Simulation summary

1. a-InGaZnO₄ (cooling rate 3 K/ps), Ga atom (bonded to 5 O at 1.83 to 2.10 Å), defect-free quenched configuration #7: LAK on r2SCAN geometries (remark: such values missed their lab check; a learned potential made the glass) nuclear quadrupole coupling constant C_Q of ⁷¹Ga -7.3 MHz